Calculated properties

## Mg6Pt8ZnCd (space group Cmmm)
PBEsol results
calculated energy band gap: 0.00 eV

## Rh4Cu2In2BC (space group I4/mmm), +6.75% [110]/[001] shear strain
mBEEF results
calculated energy band gap: 0.00 eV

## TiMoPt4Ag2 (space group P-4m2), lattice parameters set to TiMoCo4Ag2 values
PBEsol results
calculated energy band gap: 0.00 eV

## NbMo2SiC4 (space group P3m1), ordering with P3m1 symmetry, 20% of pairs unlike
mBEEF results
calculated energy band gap: 0.00 eV